Simulation summary

| Formula | System | Functional | Remark | Result |
|---|---|---|---|---|
| adsorbate-free Si(001)-(2×1) surface whose three outermost layers are germanium | reaction Si2H6(g) → SiH3* + SiH3* (dissociative adsorption; the two halves go to the two atoms of one dimer) at whichever two nearby dimer atoms give the lowest path (bare Ge and bare Ge), 2.36 nm² supercell | HSE06-D3(BJ)//r2SCAN+rVV10 | r2SCAN+rVV10 missed its lab check on barriers | energy barrier measured from the adsorbed state 1.06 eV; ΔE‡ measured from the infinitely separated reactants 0.32 eV; activation energy of the reverse reaction 2.44 eV; energetic span δE, max(E_j − E_i) with state j after state i 1.06 eV |
| Ge(100)-(2×1), with one H on each dimer atom | etch step (*Ge)2(*GeH)GeH + H2O(g) → (*Ge)2(*GeH)Ge(OH) + H2(g) (H2O replacing H), 1.28 nm² cell | HSE06-D3(BJ)//r2SCAN+rVV10 with a CCSD(T) cluster correction | r2SCAN+rVV10 missed its lab check on barriers | activation energy E_a with respect to the adsorbed reactant state 2.20 eV; transition-state energy minus the sum of the isolated reactant energies 1.99 eV; reverse barrier from the adsorbed products 1.97 eV; overall reaction barrier, taken as the greatest climb from any state to a later one on the energy profile including desorption 2.20 eV |
| clean TiN (100) facet | reaction Ru(C6H6)(chd) → Ru(chd)* + C6H6* (and then C6H6 leaves to the gas; Ru(C6H6)(chd) = (benzene)(1,3-cyclohexadiene)ruthenium), surface cell area 1.16 nm² | optB88-vdW//r2SCAN+rVV10 | r2SCAN+rVV10 missed its lab check on barriers; a higher saddle may lie on the way; the adsorbed molecule has a nearly broken bond | reaction barrier from the adsorbed state 0.17 eV |
| bare W(110) slab | reaction MoCl5 → MoCl4* + Cl* at a full inhibitor layer of acetic acid (bound by AcOH → C2H3O2* + ½ H2; 7.4 per nm²), less one molecule per cell,, surface cell area 1.48 nm² | r2SCAN+rVV10 | not checked against measurements; the adsorbed precursor is ionized, so this holds only at about one per cell; the inhibitors move aside, over an unknown barrier | reaction barrier from the adsorbed state 1.07 eV |
| bare Pt(111) slab | reaction MoCl5 → MoCl5* (between the inhibitors) at a full inhibitor layer of trimethoxy(propyl)silane (bound by Si(nPr)(OMe)3 → SiC6H15O3* + ½ H2; 1.8 per nm²), surface cell area 1.67 nm² | rev-vdW-DF2//r2SCAN+rVV10 | not checked against measurements; the adsorbed precursor is ionized, so this holds only at about one per cell; the inhibitors move aside, over an unknown barrier; the top may be a constrained point on the way into the layer | reaction barrier from the adsorbed state 0.39 eV |
| alpha-cristobalite SiO2 (101) surface, single silanol coverage 4.9 /nm² | reaction O-H* + SiMe3Cl + NH3 → O-SiMe3* + NH3·HCl (first ligand exchange), 1.63 nm² supercell | rev-vdW-DF2//r2SCAN+rVV10 | r2SCAN+rVV10 missed its lab check on barriers; a higher saddle may lie on the way; the saddle covers only a later part of the step | activation energy relative to the initial point of the path 1.16 eV; ΔE‡ measured from the infinitely separated reactants -0.40 eV; reverse barrier from the adsorbed products 1.23 eV |
| Si(100)(2×1)-Cl, one Cl atop each dimer atom | etch step (*Si)SiCl3 + Cl(g) → *Si• + SiCl4(g) (Cl• breaking the last Si-Si back bond; once the site has reacted with 2 Cl2), 1.18 nm² supercell | RPBE//r2SCAN+rVV10 | r2SCAN+rVV10 missed its lab check on barriers; includes the strain of a crowded layer; semilocal DFT tends to lower or remove radicals' barriers | energy barrier from the adsorbed state 0.48 eV |
| bare Mo(110) | reaction Mo(NMe2)4 → Mo(NMe2)3* + NMe2* (Mo(NMe2)4 = tetrakis(dimethylamido)molybdenum) at a full inhibitor layer of acetic acid (bound by AcOH → C2H3O* + O* + ½ H2; 3.9 per nm²), less one molecule per cell,, 1.54 nm² cell | r2SCAN+rVV10 | not checked against measurements; the adsorbed precursor is ionized, so this holds only at about one per cell | reaction barrier from the adsorbed state 0.19 eV |
| bare Cu(111) slab | reaction Co(CO)3(NO) → O* + C3CoNO3*, surface cell area 0.88 nm² | r2SCAN+rVV10 | this method missed its lab check on barriers | reaction barrier from the adsorbed state 0.67 eV; transition-state level, with the zero of energy at the separated reactants -0.43 eV |
| Ir(111), with a quarter layer of O in fcc hollows (2×2) | reaction RuCp2 → C10H9Ru* + H* (dissociative adsorption), 1.02 nm² supercell | RPBE//r2SCAN+rVV10 | r2SCAN+rVV10 missed its lab check on barriers; a higher saddle may lie on the way; the saddle covers only a later part of the step | activation energy relative to the initial point of the path 0.06 eV; ΔE‡ measured from the infinitely separated reactants 0.63 eV; activation energy of the reverse reaction -0.04 eV; energetic span δE, max(E_j − E_i) with state j after state i 0.68 eV |
| clean (-111) facet of monoclinic HfO2 | reaction MoF6 → MoF5* + F* (dissociative adsorption), 1.31 nm² supercell | rev-vdW-DF2//r2SCAN+rVV10 | r2SCAN+rVV10 missed its lab check on barriers; a higher saddle may lie on the way; a lower path may exist; the saddle covers only a later part of the step | activation energy relative to the initial point of the path 0.79 eV; ΔE‡ measured from the infinitely separated reactants -2.71 eV; energetic span δE, max(E_j − E_i) with state j after state i 0.79 eV |
| amorphous Si3N4 with 4.3 NH2 and 4.3 NH per nm² | reaction [C2H3O2]* + Hf(OtBu)4 → OtBu* + [C2H3O2]Hf(OtBu)3 (Hf(OtBu)4 = tetrakis(tert-butoxo)hafnium) at a full inhibitor layer of acetic acid (bound by AcOH + NH2* → C2H3O2* + NH3; 4.3 per nm²), 1.16 nm² cell | ωB97M-V//r2SCAN+rVV10 | not checked against measurements; a higher saddle may lie on the way; crowded by its periodic images; from a constrained structure, not a true saddle; its edge-sharing tetrahedra may be unusually reactive; one patch of a glass that a learned potential made; the slab has a lower form | reaction barrier from the adsorbed state 2.64 eV |
| GaN(0001) surface with spectator H adatoms away from the reaction site | reaction NH2* + H* → NH3(g) (recombinative desorption) at two neighbouring top atoms (In-NH2 and Ga-H), H coverage of 3/4 monolayer, surface supercell of 1.05 nm² | rev-vdW-DF2//r2SCAN+rVV10 | r2SCAN+rVV10 missed its lab check on barriers; the surface rearranged as it relaxed | activation energy E_a 1.83 eV; reverse barrier from the adsorbed products 1.74 eV; energetic span of the reaction path, desorption included (largest rise from any state to a later one) 1.83 eV |
| Zr2Al2O7 (amorphous) | reaction Al-O + NH3 → Al-NH2 + H-O of one molecule with one Al-O bond, attack at Al 4-fold coordinated by O, leaving O linked to 2 Al and 1 Zr at 112° and 135° to the reacting bond, one 1.79 Å bond chosen for low product energy | r2SCAN on r2SCAN+rVV10 geometries | barely checked against measurements; a learned potential made the glass; other bonds change too; probably about 0.2 eV too low, to judge by coupled cluster on molecules; the search is unsure in glasses with a metal; includes the molecule's move from another atom, where it may react more easily; the attacked bond doesn't fully break | E_a (from the molecule's lowest state next to the bond) 1.00 eV |
| Cu2O(100) with 5.6 bridging OH per 100 Å² (model for the native oxide on copper) | reaction O-H* + RuO4 → O-RuO3(OH)*, surface cell area 1.43 nm² | HSE06-D3(BJ)//r2SCAN+rVV10 | r2SCAN+rVV10 missed its lab check on barriers; a lower path may exist; a structure isn't fully relaxed; an electron probably moves on adsorption; its electronic state is in doubt; the path was followed in a higher electronic state | reaction barrier from the adsorbed state 0.77 eV |
| amorphous Ta2O5 with 4.7 OH/nm² | reaction HfCl4 → HfCl3* + Cl*, surface cell area 1.27 nm² | rev-vdW-DF2//r2SCAN+rVV10 | r2SCAN+rVV10 missed its lab check on barriers; an unconfirmed saddle; one patch of a glass that a learned potential made; the slab has a lower form | reaction barrier from the adsorbed state 0.72 eV; transition-state level, with the zero of energy at the separated reactants -1.12 eV |
| bixbyite Y2O3(111) with a bridging hydroxyl coverage of 3.1 OH/nm² | reaction O-H* + HfCl4 → O-HfCl3* + HCl (first ligand exchange), 1.94 nm² supercell | HSE06-D3(BJ)//r2SCAN+rVV10 | r2SCAN+rVV10 missed its lab check on barriers; a barrierless path may exist; a lower path may exist; the saddle may be that of another motion | energy barrier measured from the adsorbed state 1.69 eV; ΔE‡ measured from the infinitely separated reactants -2.24 eV |
| hydroxylated (0001) face of hexagonal wurtzite ZnO with OH in bridging positions at 5.6 groups per nm² | reaction SiMe3(NMe2) → SiMe3* + NMe2* (SiMe3(NMe2) = (dimethylamino)trimethylsilane), surface cell area 1.08 nm² | HSE06-D3(BJ)//r2SCAN+rVV10 | r2SCAN+rVV10 missed its lab check on barriers; includes a rearrangement of the surface; the polar slab has an unscreened field; the saddle may be that of another motion | reaction barrier from the adsorbed state 0.56 eV |
| amorphous Hf2Si2O5N2 | reaction Si-N + NH3 → Si-NH2 + H-N of one molecule with one Si-N bond, at one 1.7 Å bond picked as typical, with the attacked Si bonded to 2 O and 2 N, and the leaving N to 3 Si at angles of 122° and 123° to the bond | PBE0-D3(BJ) on r2SCAN+rVV10 geometries | barely checked against measurements; a learned potential made the glass; other bonds change too; probably about 0.2 eV too low, to judge by coupled cluster on molecules; the search is unsure in glasses with a metal; includes the molecule's move from another atom, where it may react more easily; the attacked bond doesn't fully break; a higher saddle may lie on the way | E_a (from the molecule's lowest state next to the bond) 3.62 eV |
| β-ZrF4 (100) surface | ligand transfer F* + AlCl(CH3)2 → Cl* + AlF(CH3)2, which hands Cl to a top Zr atom (originally bonded to 6 F), 1.54 nm² supercell | HSE06-D3(BJ)//r2SCAN+rVV10 | r2SCAN+rVV10 missed its lab check on barriers; a higher saddle may lie on the way; a lower path may exist | energy barrier from the adsorbed state 0.34 eV; relative energy of the transition state, with the separated reactants as zero -1.36 eV; reverse barrier from the adsorbed products 0.25 eV; effective barrier including desorption, defined as the largest rise from any state to a later state 1.73 eV |
| uncovered Al(111) surface | reaction Cl* + SiMe3* → SiMe3Cl (ligand's removal by a reducing agent's fragment; following SiMe3Cl → SiMe3* + Cl*; the grafted Si is bonded to one Al of the surface), 1.10 nm² supercell | RPBE//r2SCAN+rVV10 | not checked against measurements | activation energy E_a 1.17 eV; reverse barrier from the adsorbed products 1.31 eV |
| amorphous SiBCN network in which 8% of the atoms are hydrogen (simulation cell Si28B24N54C8H10) | reaction B-C + HF → B-F + H-C of one molecule with one B-C bond, reaction at the bond whose TS lies lowest of those examined | r2SCAN+rVV10 | barely checked against measurements; the glass is a bond-switching model; this glass's gap and easiest reactions may be those of defects; probably about 0.2 eV too low, to judge by coupled cluster on molecules; the molecule may have easier ways to react | E_a (from the molecule's lowest state next to the bond) 0.87 eV |
| hydroxylated rutile SnO2(110), with 4.7 terminal OH and 4.7 bridging OH per nm² | reaction OH* + MeSO3H → O3SMe* + H2O (surface group's replacement), 1.29 nm² cell | HSE06-D3(BJ)//r2SCAN+rVV10 | not checked against measurements; sensitive to the slab's thickness | activation energy from an intermediate 0.66 eV; ΔE‡ measured from the infinitely separated reactants -0.47 eV; reverse barrier from the adsorbed products 0.96 eV; energetic span of the reaction path, desorption included (largest rise from any state to a later one) 0.66 eV |
| ZrSiO4 (amorphous) | reaction Si-O + H2O → Si-OH + H-O of one molecule with one Si-O bond, attack at Si 4-fold coordinated by O, leaving O linked to 1 Si and 2 Zr at 90° and 171° to the reacting bond, one 1.62 Å bond chosen for low product energy | PBE0-D3(BJ) on r2SCAN+rVV10 geometries | barely checked against measurements; a learned potential made the glass; other bonds change too; probably about 0.2 eV too low, to judge by coupled cluster on molecules; the search is unsure in glasses with a metal; includes the molecule's move from another atom, where it may react more easily; the attacked bond doesn't fully break; a higher saddle may lie on the way | E_a (from the molecule's lowest state next to the bond) 1.02 eV |